First-principles data

With MACE-MPA-0 (machine-learned potential), we obtain for CuAlSn2O6 (R3) a lowest optical-branch frequency at the BZ center (negative for an imaginary mode) of 63.68 cm-1. Calculations on tetragonal Fe₆CoNi (P4/mmm) with PET-OMat-S (machine-learned potential) yield a lowest optical-branch frequency at the BZ center (negative for an imaginary mode) of 148.1 cm-1. With PBE+D3(BJ), we obtain for hexagonal WMoS₄ (P6̄m2) (-2% equibiaxial strain in (0001)) a lowest optical-branch frequency at the BZ center (negative for an imaginary mode) of 34.62 cm-1 and an average high-frequency dielectric constant of 12.06. With PBEsol, we obtain for trigonal HgZnTe₂ (P3m1) a lowest optical-branch frequency at the BZ center (negative for an imaginary mode) of 22.08 cm-1. With PET-OMat-S (machine-learned potential), we obtain for TiAl (P-6m2) a lowest optical-branch frequency at the BZ center (negative for an imaginary mode) of 198.0 cm-1. Calculations on zinc-blende AlP (F4̄3m) (uniaxial [110] strain of +3.6%, laterally clamped) with PET-OMat-S+D3(BJ) (machine-learned potential) yield a lowest optical-branch frequency at the BZ center (negative for an imaginary mode) of 418.3 cm-1.